First-principles data

Calculations on CdNi2O4 (I41/amd) (start: HSE06) with spin-polarised G0W0 from HSE06 (with r2SCAN+U's spin-orbit coupling added) yield a G0W0(HSE06) quasiparticle gap including SOC of 1.86 eV, a conduction-band-edge exchange splitting ΔE$_{ex}$ (G₀W₀/HSE06 + SOC) of 0.51 eV and an E(lowest empty d) − E$_{CBM}$ (G₀W₀/HSE06 + SOC) of 0.00 eV.
Calculations on CrP2O7 (P21) (start: HSE06) with spin-polarised G0W0 from HSE06 (with r2SCAN+U's spin-orbit coupling added) yield a G0W0(HSE06) quasiparticle gap including SOC of 2.87 eV, a conduction-band-edge exchange splitting ΔE$_{ex}$ (G₀W₀/HSE06 + SOC) of 1.52 eV and an E(lowest empty d) − E$_{CBM}$ (G₀W₀/HSE06 + SOC) of 0.00 eV.
With spin-polarised G0W0 from HSE06 (with r2SCAN+U's spin-orbit coupling added), we obtain for Mg2MnWO6 (R3) (start: HSE06) a G0W0(HSE06) quasiparticle gap including SOC of 3.88 eV, a conduction-band-edge exchange splitting ΔE$_{ex}$ (G₀W₀/HSE06 + SOC) of 0.00 eV and an E(lowest empty d) − E$_{CBM}$ (G₀W₀/HSE06 + SOC) of 0.00 eV.